Compound, System, Functional, Remark, Result
breaking of the Si–H bond in Si(OH)F2-H by aqueous OH⁻, "3 additional explicit waters, etchant concentration 1 mol/L, associative mechanism, alternative to the lowest-energy path located", LC-ωPBE-D3(BJ)/SMD//B3LYP-D4, this method missed its lab check, maximum Gibbs energy rise from the reactants or any minimum to a later transition state at 25 °C 93.0 kJ/mol
the aqueous cleavage of the Si-N bond of Si(NH2)2F-N(SiH3)2 (a cluster model of silicon nitride) by water, "3 further explicit waters, in pure water, an alternative to the lowest path found, associative path", PBE0-D3(BJ)/SMD//B3LYP-D4, this method missed its lab check; ωB97M-V's Si-N barriers are far below those from measured etch rates, maximum Gibbs energy rise from the reactants or any minimum to a later transition state at 25 °C 68.8 kJ/mol
"aqueous Si(GeH3)(OH)2-GeH3 + HF reaction (Si–Ge cleavage, SiGe cluster model)", "plus 3 explicit H2O, etchant conc. 1 M, proceeding associatively", LC-ωPBE-D3(BJ)/SMD//B3LYP-D4, this method missed its lab check; ωB97M-V's barriers for Ge and SiGe are far above those from measured etch rates, maximum Gibbs energy rise from the reactants or any minimum to a later transition state at 25 °C 71.9 kJ/mol; log10 of the pseudo-first-order Eyring rate constant per bond in s⁻¹ at 25 °C and 1 mol/L etchant 0.2
H3O⁺-assisted cleavage of the Si–O bond by HF in water for the SiF3-OSi(OH)3 cluster model of SiO2, "3 additional explicit water molecules, 1 M preassociated etchant, associative pathway", r²SCAN-D4/SMD//B3LYP-D4, this method missed its lab check, maximum Gibbs energy rise from the reactants or any minimum to a later transition state at 25 °C 39.4 kJ/mol; log10 of the reaction rate per bond in 1/s from the Eyring equation at 25 °C with the preassociated etchant complex at 1 M 5.9
rupture of the Si–N linkage upon HF2⁻ attack on SiF3–N(SiH3)2 (a molecular model of silicon nitride) in aqueous media, "3 additional explicit waters, etchant concentration 1 mol/L, associative mechanism, alternative to the lowest-energy path located", ωB97M-V/C-PCM//B3LYP-D4, "this method missed its lab check; rough, as a constrained structure stands in for a saddle; ωB97M-V's Si-N barriers are far below those from measured etch rates", maximum Gibbs energy rise from the reactants or any minimum to a later transition state at 25 °C 36.7 kJ/mol
cleavage of the Si–H bond in the SiGe cluster model Si(GeH3)(OH)2-H by aqueous F⁻, "plus 3 explicit H2O, etchant conc. 1 M, proceeding associatively", DLPNO-CCSD(T)/CBS//B3LYP-D4 plus ωB97M-V/SMD solvation, this method missed its lab check, maximum Gibbs energy rise from the reactants or any minimum to a later transition state at 25 °C 80.1 kJ/mol; log10 of the pseudo-first-order Eyring rate constant per bond in s⁻¹ at 25 °C and 1 mol/L etchant -1.2
the aqueous cleavage of the Si-N bond of Si(OH)3-NHBH2 (a cluster model of SiBN) by HF2⁻, "3 further explicit waters, etchant at 1 mol/L, associative path", ωB97M-V/SMD//B3LYP-D4, this method missed its lab check; ωB97M-V's Si-N barriers are far below those from measured etch rates, maximum Gibbs energy rise from the reactants or any minimum to a later transition state at 25 °C 64.1 kJ/mol; log10 of the pseudo-first-order Eyring rate constant per bond in s⁻¹ at 25 °C and 1 mol/L etchant 1.6; log_10 of the per-bond second-order Eyring rate constant (M⁻¹ s⁻¹) at 25 °C in the dilute limit 1.6
reaction in which H2O2 in water oxidizes the germanium–silicon bond of the SiGe model cluster GeH(SiH3)(OH)-SiH3, "explicit solvation by 3 extra waters, 1 molar etchant, oxidation in more than one elementary step", PBE0-D3(BJ)/SMD//B3LYP-D4, this method missed its lab check; ωB97M-V's barriers for Ge and SiGe are far above those from measured etch rates, maximum Gibbs energy rise from the reactants or any minimum to a later transition state at 25 °C 87.4 kJ/mol; log10 of the pseudo-first-order Eyring rate constant per bond in s⁻¹ at 25 °C and 1 mol/L etchant -2.5
aqueous cleavage of the Ge-H bond of GeH(GeH3)2-H (a cluster model of germanium) by two HF, "3 additional explicit water molecules, 1 M preassociated etchant, direct pathway without adduct formation", ωB97M-V/SMD//B3LYP-D4, this method missed its lab check; ωB97M-V's barriers for Ge and SiGe are far above those from measured etch rates, maximum Gibbs energy rise from the reactants or any minimum to a later transition state at 25 °C 139.1 kJ/mol; log10 of the reaction rate per bond in 1/s from the Eyring equation at 25 °C with the preassociated etchant complex at 1 M -11.6
"aqueous Si(OH)F2-CH2SiH3 + HF2⁻ reaction (Si-C bond broken, SiC or SiCO cluster model)", "plus 3 explicit H2O, etchant conc. 1 M, proceeding associatively", PBE0-D3(BJ)/SMD//B3LYP-D4, "this method missed its lab check; B3LYP-D4 and ωB97M-V disagree, so the saddle may be misplaced", maximum Gibbs energy rise from the reactants or any minimum to a later transition state at 25 °C 113.2 kJ/mol; log10 of the pseudo-first-order Eyring rate constant per bond in s⁻¹ at 25 °C and 1 mol/L etchant -7.0
Cl⁻ attack on a Ge(OH)3-OGe(OH)3 cluster representing GeO2 with Ge–O bond rupture in aqueous medium, "plus 3 explicit H2O, etchant conc. 1 M, proceeding associatively", LC-ωPBE-D3(BJ)/SMD//B3LYP-D4, this method missed its lab check, maximum Gibbs energy rise from the reactants or any minimum to a later transition state at 25 °C 72.8 kJ/mol; log10 of the pseudo-first-order Eyring rate constant per bond in s⁻¹ at 25 °C and 1 mol/L etchant 0.0
aqueous cleavage of the Si-H bond of Si(SiH3)(CH3)(OH)-H (a cluster model of silicon with carbon) by water, "+3 explicit H2O, pure H2O, associative, not the lowest path found", ωB97M-V/SMD//B3LYP-D4, this method missed its lab check, maximum Gibbs energy rise from the reactants or any minimum to a later transition state at 25 °C 122.6 kJ/mol
aqueous Si–N bond cleavage by HF and H3O⁺ at a SiF-NH corner site of the Si4(NH)6 cage model of silicon nitride (other corners H-terminated), "associative mechanism, not the lowest pathway located, 3 additional explicit waters, preformed etchant complex at 1 mol/L", LC-ωPBE-D3(BJ)/SMD//B3LYP-D4, this method missed its lab check; ωB97M-V's Si-N barriers are far below those from measured etch rates, maximum Gibbs energy rise from the reactants or any minimum to a later transition state at 25 °C 23.8 kJ/mol
Si–N bond cleavage in the silicon nitride cluster model Si(NHSiH3)2F-NHSiH3 by HF with HCl in aqueous solution, "associative mechanism, not the lowest pathway located, 3 additional explicit waters, preformed etchant complex at 1 mol/L", LC-ωPBE-D3(BJ)/SMD//B3LYP-D4, this method missed its lab check; ωB97M-V's Si-N barriers are far below those from measured etch rates, maximum Gibbs energy rise from the reactants or any minimum to a later transition state at 25 °C 49.6 kJ/mol
"aqueous Si(OH)F2-CH2SiH3 + OH⁻ reaction (Si-C bond broken, SiC or SiCO cluster model)", "plus 3 explicit H2O, etchant conc. 1 M, proceeding associatively", r²SCAN-D4/SMD//B3LYP-D4, this method missed its lab check, maximum Gibbs energy rise from the reactants or any minimum to a later transition state at 25 °C 117.4 kJ/mol; log10 of the pseudo-first-order Eyring rate constant per bond in s⁻¹ at 25 °C and 1 mol/L etchant -7.8
the aqueous cleavage of the Si-N bond of SiF3-NHSiH3 (a cluster model of silicon nitride) by water (helped by acetic acid), "3 further explicit waters, etchant at 1 mol/L, an alternative to the lowest path found, associative path", PBE0-D3(BJ)/SMD//B3LYP-D4, "this method missed its lab check; rough, as a constrained structure stands in for a saddle; ωB97M-V's Si-N barriers are far below those from measured etch rates", maximum Gibbs energy rise from the reactants or any minimum to a later transition state at 25 °C 27.6 kJ/mol
reaction in which Br2 in water oxidizes the gallium–phosphorus bond of the GaP model cluster GaCl2(H2O)-PH2, "explicit solvation by 3 extra waters, 1 molar etchant, oxidation in more than one elementary step", ωB97M-V/C-PCM//B3LYP-D4, "this method missed its lab check; the metal has fewer neighbors than in many solids, so may react far more easily than its film; the metal may hold too few waters; ωB97M-V's barriers on metals are below measured ones", maximum Gibbs energy rise from the reactants or any minimum to a later transition state at 25 °C 32.6 kJ/mol; log10 of the pseudo-first-order Eyring rate constant per bond in s⁻¹ at 25 °C and 1 mol/L etchant 7.1
the aqueous cleavage of the Si-O bond of Si(OSiH3)2F-OSiH3 (a cluster model of SiO2) by HF, "3 further explicit waters, etchant at 1 mol/L, an alternative to the lowest path found, associative path", LC-ωPBE-D3(BJ)/SMD//B3LYP-D4, this method missed its lab check, maximum Gibbs energy rise from the reactants or any minimum to a later transition state at 25 °C 51.3 kJ/mol
oxidative attack by aqueous H2O2 on the Ge–H bond of the Ge model cluster GeH(GeH3)2-H, "no further explicit waters, etchant at 1 mol/L, one-step oxidation", ωB97M-V/C-PCM//B3LYP-D4, "this method missed its lab check; a closed shell was kept, though an open one is lower; B3LYP-D4 and ωB97M-V disagree, so the saddle may be misplaced; probably too high, as this functional overestimates saddles with a long O-O bond; ωB97M-V's barriers for Ge and SiGe are far above those from measured etch rates", maximum Gibbs energy rise from the reactants or any minimum to a later transition state at 25 °C 171.0 kJ/mol; log10 of the pseudo-first-order Eyring rate constant per bond in s⁻¹ at 25 °C and 1 mol/L etchant -17.2
aqueous cleavage of the Si-O bond of Si(OH)3-OH by two HF, "3 additional explicit water molecules, 1 M preassociated etchant, associative pathway", ωB97M-V/C-PCM//B3LYP-D4, this method missed its lab check, maximum Gibbs energy rise from the reactants or any minimum to a later transition state at 25 °C 62.6 kJ/mol; log10 of the reaction rate per bond in 1/s from the Eyring equation at 25 °C with the preassociated etchant complex at 1 M 1.8
rupture of the Si–N linkage of Si(OH)3–NHSiH3 (a molecular model of silicon nitride) on reaction with the F⁻ ion in water, "1 further explicit water, etchant at 1 mol/L, associative path", ωB97M-V/C-PCM//B3LYP-D4, "this method missed its lab check; with so few waters the separated reactants lie too high, so the etchant seems too reactive; ωB97M-V's Si-N barriers are far below those from measured etch rates", maximum Gibbs energy rise from the reactants or any minimum to a later transition state at 25 °C 58.2 kJ/mol; log10 of the pseudo-first-order Eyring rate constant per bond in s⁻¹ at 25 °C and 1 mol/L etchant 2.6
the aqueous cleavage of the Si-H bond of Si(SiH3)(PH2)(OH)-H (a cluster model of silicon with phosphorus) by HF, "3 further explicit waters, etchant at 1 mol/L, an alternative to the lowest path found, associative path", DLPNO-CCSD(T)/CBS//B3LYP-D4 plus ωB97M-V/SMD solvation, this method missed its lab check; a structure keeps a stray imaginary mode, maximum Gibbs energy rise from the reactants or any minimum to a later transition state at 25 °C 80.5 kJ/mol
Si-Si scission by HF2⁻(aq) (Si model cluster: Si(OH)3-SiH3), "plus 4 explicit H2O, etchant conc. 1 M, proceeding associatively", LC-ωPBE-D3(BJ)/SMD//B3LYP-D4, this method missed its lab check, maximum Gibbs energy rise from the reactants or any minimum to a later transition state at 25 °C 72.2 kJ/mol; log10 of the pseudo-first-order Eyring rate constant per bond in s⁻¹ at 25 °C and 1 mol/L etchant 0.2
"Si-N bond breaking by H2O (aqueous, Si3N4 cluster model Si(NH2)3-NHSiF3)", "+3 explicit H2O, pure H2O, associative, not the lowest path found", ωB97M-V/SMD//B3LYP-D4, this method missed its lab check; ωB97M-V's Si-N barriers are far below those from measured etch rates, maximum Gibbs energy rise from the reactants or any minimum to a later transition state at 25 °C 90.7 kJ/mol